First-principles data

| Compound | Space group | Functional | Result |
|---|---|---|---|
| SnSrSe₂ | P2₁/c, no. 14 | HSE06 | calculated smallest valence-to-conduction band separation at the same k-point 1.47 eV; calculated SOC-corrected band gap 1.38 eV |
| BeIr₂SrB | P4/mmm, no. 123 | PBEsol | calculated electronic band gap 0.0 eV |
| AuAsS2 | R-3 | r2SCAN+rVV10 | mean atomic volume 21 A^3/atom |
| Al₄ThC₄ | I4/m, no. 87 | r2SCAN | density ρ 5.72 g/cm^3; cohesive energy per atom 5.97 eV atom⁻¹ |